Calculated properties

formula & space group & method & As-4s N(E$_{F}$) per eV per As atom & As-4p N(E$_{F}$) per eV per As atom & Se-4p N(E$_{F}$) per eV per Se atom \\
\hline
AsSe$_{5}$ & Cm & r²SCAN+rVV10 & 0.075 & 0.065 & 0.24 \\